At the HSE level, interstitial H (charge 0; as unbonded H; nearest metals Zn at 2.4 Å, Ga at 2.6 Å, Ga at 2.7 Å, Ga at 2.7 Å and Ga at 2.8 Å) in amorphous gallium zinc oxide with an atomic Ga:Zn ratio of 5:1 (remark: not checked against measurements; a learned potential made the glass) shows an energy relative to the average of the two neighboring charge states, positive if this configuration is never stable, with only the hydride counted at -1 of 2.15 eV.